Hf3Co2Rh in Cmmm was studied in DFT-r2SCAN, where its permittivity at 633 nm (ε1) equals 6.5 and its permittivity at 633 nm (ε2) equals 15.
Within r2SCAN+rVV10, UOBr₃ in #136 is found to have an electron density of states mass of 12 m_e, an effective density of conduction states at 300 K of 1e+21 per cm³, a distance to the next conduction band of its spin of 0.00 eV, a hole density of states mass of 35 m_e, an effective density of valence states at 300 K of 5.1e+21 per cm³ and a distance to the next valence band of its spin of 0.00 eV.
Within DFT-r2SCAN, ScFeCo₂Sb₂ in #31 is found to have a mean Bader basin volume (Sc) of 10.9 Å³, a mean Bader basin volume (Fe) of 13.1 Å³, a mean Bader basin volume (Co) of 15.0 Å³ and a mean Bader basin volume (Sb) of 24.8 Å³.
Within r2SCAN+U, FeSeO₄ in #63 is found to have an electron mass (along a) of 0.41 m_e, an electron mass (along b) of 0.56 m_e and an electron mass (along c) of 0.57 m_e.
CaMnAl₄ in #51 was studied in DFT-r2SCAN, where its magnetisation equals 0.26 T and its spin polarisation at Fermi level equals -60 %.
Pd₈Si in #139 was studied in DFT-r2SCAN, where its interband ε2 (0.5 eV) equals 108, its interband ε2 (0.75 eV) equals 59, its interband ε2 (1 eV) equals 40, its interband ε2 (1.25 eV) equals 30, its interband ε2 (1.5 eV) equals 24 and its interband ε2 (2 eV) equals 18.
CaAg₄Ga in #216 was studied in DFT-r2SCAN, where its electrons per atom (filled shells, Ag 4d) equals 9.9, its band centre from the Fermi level (filled shells, Ag 4d) equals -4.87 eV, its electrons per atom (filled shells, Ga 4s) equals 1.6, its band centre from the Fermi level (filled shells, Ga 4s) equals -5.60 eV, its electrons per atom (filled shells, Ga 4p) equals 2.8 and its band centre from the Fermi level (filled shells, Ga 4p) equals -2.00 eV.
C₁₄H₁₅BrClN₃O₃ in #2 was studied in r2SCAN+rVV10, where its energy above hull equals 312 meV/atom, its cohesive energy equals 4.74 eV/atom and its density equals 1.77 g/cm³.
La2NiZn in P21/m was studied in DFT-r2SCAN, where its interband ε2 (3 eV) equals 11 and its interband ε2 (5 eV) equals 5.0.
BaAl2Si2 in Cmcm was studied in DFT-r2SCAN, where its interband ε2 (3 eV) equals 23 and its interband ε2 (5 eV) equals 6.7.
Within GW (G0W0 from r2SCAN), ordered Cs₁.₅Na₀.₅MoO₄ in #164 is found to have a theoretical band gap of 7.54 eV.
Mg4Pd3Au2 in C2/m was studied in DFT-r2SCAN, where its colour CIELAB (L*) equals 83, its colour CIELAB (a*) equals 5, its colour CIELAB (b*) equals 9 and its colour CIELAB (C*) equals 11.
Mg₈Zn in #139 was studied in DFT-r2SCAN, where its plasma frequency equals 7.71 eV, its rms Fermi velocity equals 10.9 ×10⁵ m/s, its resistivity times mean free path equals 9.38 ×10⁻¹⁶ Ω m², its lowest plasma frequency equals 7.58 eV, its highest plasma frequency equals 7.94 eV and its resistivity times mean free path along best axis equals 8.92 ×10⁻¹⁶ Ω m².
Within r2SCAN+U, quadruple perovskite LuCu₃Fe₄O₁₂ is found to have an elastic constant (C11) of 342 GPa, an elastic constant (C12) of 148 GPa and an elastic constant (C44) of 103 GPa.
Within r2SCAN+U, TlNiGaO₄ in #74 is found to have a Curie Weiss temperature of -19 K.
Within DFT-r2SCAN, Sc₂Ag₃Au in #99 is found to have a bulk modulus of 106 GPa.